a parallel bilayer of MgCl2 on PtSe2 in AbC BcA stacking, sites lettered from the bottom, anions in capitals, strained to a common lattice / HSE06-D3(BJ) on r2SCAN+rVV10 geometries (remark: not checked against measurements; sensitive to the layer spacing, which this method didn't relax) / energy relative to AbC AbC stacking -0.19 meV per unit cell
4H-SiC (P6_3mc, no. 186), complex of a Sc atom occupying a Si lattice site and the F interstitial, 4H polytype, charge +1, spin 1/2, on the quasi-cubic site of Si, about Cs symmetry, nucleus: C with 3 Si at 1.82 to 1.85 Å and 1 Sc at 2.06 Å, 3.69 Å from the atom with the most spin, mean of 2 alike / r2SCAN on HSE06 geometries / net spin on the atom (in its Voronoi cell) 0.035 electrons
CHOH(ads) on Ni2Al3(10-11) with Al termination / rev-vdW-DF2 / net Bader charge on the adsorbate -1.51 e / work function change on adsorption (one adsorbate per 1.21 nm²) -0.13 eV / highest harmonic wavenumber of the adsorbate 3538 cm-1
HfZrO4 (Pc, no. 7), complex of a Ga atom occupying a Hf lattice site and a Sr atom occupying a Hf lattice site, polar orthorhombic phase, Hf and Zr in alternate (001) planes, charge -3, atom: Sr with 8 O at 2.34 to 3.10 Å, part of the defect / r2SCAN ΔSCF (remark: such values missed their lab check, which had only other elements) / core-level Sr 3d binding-energy shift (relative to Sr on Hf's site at charge -2) 0.16 eV / initial-state part of the Sr 3d shift (relative to Sr on Hf's site at charge -2) 0.16 eV / final-state (screening) part of the Sr 3d shift (relative to Sr on Hf's site at charge -2) 0.00 eV
the reaction AlH(CH3)2* → AlH(CH3)* + CH3* on Al-terminated Al3Ti(110) precovered with 15.0 F per nm², 1.4 nm² cell / r2SCAN+rVV10//rev-vdW-DF2 (remark: the same calculation in rev-vdW-DF2 missed its lab check on clean surfaces' barriers; the layer has a lower arrangement that the search missed; the barrier may be too high, as the path starts above the reactants' lowest state; the saddle has no imaginary mode on a rigid slab; the surface itself rearranges; the layer rearranges into a higher form than its reference, and a lower one may exist; may include a further rebuilding of the surface; the saddle is mainly another motion than the bond's breaking) / energy of the transition state relative to the gas-phase reactant 0.46 eV
Zn on Ti's site in amorphous Ru50Ti50, mean over sites / DFT (r2SCAN) (remark: not checked against measurements; a learned potential made the glass; only 1 site gave a value; sites were chosen for an easy hop of the host's atom) / binding energy to a neighbouring Ti vacancy (positive if they attract) 0.02 eV / barrier to hop into a neighbouring Ti vacancy 0.99 eV
cubic Pd (Fm-3m, no. 225), Ar hopping between interstitial positions, host Pd pushed off its site and replaced by Ar in the relaxed initial state / r2SCAN+rVV10 + harmonic transition-state theory on rescaled r2SCAN geometries and vibrations (remark: not checked against measurements; run without spin, though r2SCAN would give the crystal moments; the small cell strains the interstitial, raising its energy; the small cell strains the saddle, raising its energy; a lower path may have been missed; most of the impurity would be trapped at vacancies, so a measured diffusivity would be lower; reaching this path from the most stable site may cost more) / log10 of the diffusivity in m²/s (100 °C) -10.0 / log10 of the diffusivity in m²/s (400 °C) -9.0 / log10 of the diffusivity in m²/s (800 °C) -8.5 / activation energy of diffusion (Arrhenius slope at 400 °C) 0.16 eV / log10 of the diffusion prefactor D0 in m²/s (400 °C) -7.7
diamond-cubic Ge, complex of a substitutional As impurity and a substitutional As impurity, lowest-energy configuration for each charge state / DD-r2SCAN / lowest principal value of the elastic dipole (positive if it expands the crystal) (charge 0) 0.4 eV / middle principal value of the elastic dipole (positive if it expands the crystal) (charge 0) 0.4 eV / highest principal value of the elastic dipole (positive if it expands the crystal) (charge 0) 7.6 eV
amorphous In-Ga-Zn-O (In:Ga:Zn = 1:3:6), O atom (bonded to 1 In, 1 Ga and 1 Zn; to 1 In, 1 Ga and 2 Zn without the defect; 2.62 Å from the defect) at an O vacancy holding one H (charge -1; as H on metal; the missing O was bonded to 3 In and 1 Zn; nearest metals In at 2.1 Å, Zn at 2.3 Å, In at 2.4 Å, In at 2.4 Å and In at 3.1 Å) / DFT (r2SCAN) (remark: not checked against measurements; a learned potential made the glass; it may ionize in a larger cell; metals trap two of the electrons, and in HSE06 such forms are almost never as stable as charge +1; without the cell's charged background, about 0.2 eV higher per unit of positive charge; with the core hole its sign may differ) / initial-state O 1s binding-energy shift (relative to its element's mean in the defect-free film) -0.33 eV / initial-state O 1s binding-energy shift (relative to the same atom without the defect) -0.48 eV
the gas-phase oxidative addition Ir(C2H4)(acac) + CH4 → IrH(C2H4)(acac)(CH3), acac: acetylacetonate / ωB97M-V//ωB97X-D3(BJ) (remark: this method missed its lab check on transition metals' reaction enthalpies) / reaction enthalpy at 298 K -91.6 kJ/mol / Gibbs energy of reaction at 100 °C and 1 bar -42.3 kJ/mol / Gibbs energy of reaction at 200 °C and 1 bar -29.0 kJ/mol / Gibbs energy of reaction at 300 °C and 1 bar -16.0 kJ/mol / Gibbs energy of reaction at 400 °C and 1 bar -3.2 kJ/mol
zinc-blende GaAs (F-43m), Sn on As's site, charge 0, spin 1/2, about C1 symmetry, nucleus: Ga with 3 As at 2.43 to 2.45 Å and 1 Sn at 2.65 Å, 2.65 Å from the atom with the most spin / PBEsol on HSE06 geometries (remark: probably depends on the cell's size; sensitive to the k-mesh) / net spin on the atom (in its Voronoi cell) 0.087 electrons
clean Al(111) surface after addition of 14.5 O/nm², recoil ejection of O from the surface, PKA: outermost O with 3 O–Al bonds to the surface, direction: outward normal, cell: 0.83 nm², temperature: 0 K / r2SCAN+rVV10 on r2SCAN geometries (remark: the same calculation in r2SCAN missed its lab check on differences between elements' cohesive energies) / frozen-atom removal energy (to take neutral O far away with every atom frozen) 8.76 eV
H2O2* → 2 OH* step on the Mo(110) surface at an EtCp precoverage of 2.3 per nm², A = 1.75 nm² / RPBE//rev-vdW-DF2 (remark: any barrier to entering the layer is left out; no saddle, as the path falls straight to the products) / energy of the proposed path's top relative to the gas-phase reactant 0.42 eV
amorphous Ga-Zn-O with Ga:Zn = 1:1, Zn atom (bonded to 3 O and 1 H; to 3 O without the defect; 1.71 Å from the defect) at interstitial H (charge -1; as H on metal; nearest metals Zn at 1.7 Å, Zn at 1.7 Å, Zn at 2.8 Å, Zn at 3.1 Å and Ga at 3.2 Å) / DFT (r2SCAN) (remark: not checked against measurements; a learned potential made the glass; usually not the lowest form at this charge; without the cell's charged background, about 0.2 eV higher per unit of positive charge; with the core hole its sign may differ) / initial-state Zn 1s binding-energy shift (relative to its element's mean in the defect-free film) 0.28 eV / initial-state Zn 1s binding-energy shift (relative to the same atom without the defect) -0.34 eV
wurtzite GaN (P63mc), Mn on Ga's site next to interstitial N, charge -1, spin 2, about Cs symmetry, nucleus: N with 1 N at 1.41 Å, 2 Ga at 1.85 to 2.02 Å and 1 Mn at 1.92 Å, part of the defect, 1.92 Å from the atom with the most spin, mean of 2 alike / r2SCAN on HSE06 geometries / quadrupole coupling eQVzz/h of ¹⁴N 3.64 MHz / net spin on the atom (in its Voronoi cell) -0.074 electrons
subsurface O_i beneath Si/Ti-terminated Ti5Si3(0001), weakest-bound of 2 O_ads per cell (4.2 nm⁻²) taken to its lowest-energy O_sub site ≤ 2.15 Å deep, the rest remaining O_ads / rev-vdW-DF2 (remark: this method missed its lab check on pure metals) / energy relative to O on the surface -1.50 eV